According to N12, Hf3Nb2C3N2 (I4/mmm) has a mean atomic volume of 11.2 Å³/atom. According to r2SCAN+D3(BJ), monoclinic Cu2ZrTe3 (P2_1/m) (remark: doubtful: it includes the strain energy of another functional's geometry) has a formation enthalpy of -0.56 eV/atom.